Calculated properties

| Compound | Symmetry | Functional | Result |
|---|---|---|---|
| Ta-Fe-Ru compound Ta3FeRu2 | Cmmm | DFT (r2SCAN) | electrons per atom (filled shells, Ta 5d) 3.9; band centre from the Fermi level (filled shells, Ta 5d) -3.26 eV; electrons per atom (filled shells, Fe 3d) 6.8; band centre from the Fermi level (filled shells, Fe 3d) -2.41 eV; electrons per atom (filled shells, Ru 4d) 7.3; band centre from the Fermi level (filled shells, Ru 4d) -3.63 eV |
| barium iron oxide (BaFe2O4) | Cmc21 | r²SCAN+U | electrons per atom (filled shells, Ba 5p) 5.9; band centre from the valence band top (filled shells, Ba 5p) -10.58 eV; electrons per atom (filled shells, Fe 3d) 5.8; band centre from the valence band top (filled shells, Fe 3d) -4.51 eV; electrons per atom (filled shells, O 2p) 5.2; band centre from the valence band top (filled shells, O 2p) -2.04 eV |
| Y-Ni-Ir compound Y3Ni8Ir | R-3m | DFT (r2SCAN) | electrons per atom (filled shells, Y 4d) 2.3; band centre from the Fermi level (filled shells, Y 4d) -2.79 eV; electrons per atom (filled shells, Ni 3d) 8.8; band centre from the Fermi level (filled shells, Ni 3d) -1.95 eV; electrons per atom (filled shells, Ir 5d) 8.1; band centre from the Fermi level (filled shells, Ir 5d) -3.02 eV |
| La-Y-Ir-Cu compound LaY2Ir7Cu2 | R-3m | DFT (r2SCAN) | electrons per atom (filled shells, Ir 5d) 8.0; band centre from the Fermi level (filled shells, Ir 5d) -3.00 eV; electrons per atom (filled shells, Cu 3d) 9.6; band centre from the Fermi level (filled shells, Cu 3d) -3.09 eV |
| Ba-Rh-Pt-Au compound Ba8RhPtAu2 | P2/m | DFT (r2SCAN) | electrons per atom (filled shells, Au 5d) 9.9; band centre from the Fermi level (filled shells, Au 5d) -4.84 eV |
| CsRbGeSeS2 | C2/m | r²SCAN+rVV10 | electrons per atom (filled shells, Cs 5p) 6.0; band centre from the valence band top (filled shells, Cs 5p) -7.59 eV; electrons per atom (filled shells, Rb 4p) 6.0; band centre from the valence band top (filled shells, Rb 4p) -10.15 eV; electrons per atom (filled shells, Ge 4s) 1.2; band centre from the valence band top (filled shells, Ge 4s) -9.52 eV |
| Fe-Co-Sn compound Fe2CoSn | F-43m | DFT (r2SCAN) | electrons per atom (filled shells, Sn 5p) 3.3; band centre from the Fermi level (filled shells, Sn 5p) -4.31 eV |
| PdAu4 | C2/m | DFT (r2SCAN) | electrons per atom (filled shells, Pd 4d) 9.5; band centre from the Fermi level (filled shells, Pd 4d) -2.15 eV; electrons per atom (filled shells, Au 5d) 9.7; band centre from the Fermi level (filled shells, Au 5d) -4.17 eV |
| NbTeO5 | P1 | DFT (r2SCAN) | electrons per atom (filled shells, Nb 4d) 2.5; band centre from the valence band top (filled shells, Nb 4d) -4.07 eV; electrons per atom (filled shells, Te 5s) 1.0; band centre from the valence band top (filled shells, Te 5s) -8.66 eV; electrons per atom (filled shells, Te 5p) 1.5; band centre from the valence band top (filled shells, Te 5p) -5.44 eV |
| dysprosium rhenium boride (Dy2ReB6) | Pbam | DFT (r2SCAN) | electrons per atom (filled shells, Dy 5d) 2.1; band centre from the Fermi level (filled shells, Dy 5d) -3.44 eV; electrons per atom (filled shells, Re 5d) 5.7; band centre from the Fermi level (filled shells, Re 5d) -2.49 eV; electrons per atom (filled shells, B 2p) 2.4; band centre from the Fermi level (filled shells, B 2p) -3.82 eV |
| Y-Rh-Ir compound Y6RhIr5 | Cmmm | DFT (r2SCAN) | electrons per atom (filled shells, Y 4d) 2.1; band centre from the Fermi level (filled shells, Y 4d) -2.82 eV; electrons per atom (filled shells, Rh 4d) 8.4; band centre from the Fermi level (filled shells, Rh 4d) -2.36 eV; electrons per atom (filled shells, Ir 5d) 8.1; band centre from the Fermi level (filled shells, Ir 5d) -2.58 eV |
| niobium iron boride (Nb7Fe3B8) | P6/mmm | DFT (r2SCAN) | electrons per atom (filled shells, Nb 4d) 4.2; band centre from the Fermi level (filled shells, Nb 4d) -3.30 eV; electrons per atom (filled shells, Fe 3d) 6.6; band centre from the Fermi level (filled shells, Fe 3d) -2.60 eV; electrons per atom (filled shells, B 2p) 2.5; band centre from the Fermi level (filled shells, B 2p) -4.26 eV |